DFT results

Sn2Ni2Ca3 in Pbcm, #57
functional: r²SCAN
nearest-neighbour bond length d(Ni–Sn): 2.59 Å
nearest-neighbour bond length d(Ca–Ni): 2.88 Å
nearest-neighbour bond length d(Ca–Sn): 3.08 Å

Rh2K3O6 in R-3, #148
functional: r²SCAN
Rh 4d projected DOS at the Fermi level (states/eV per Rh atom): 0.29
O 2p projected DOS at the Fermi level (states/eV per O atom): 0.087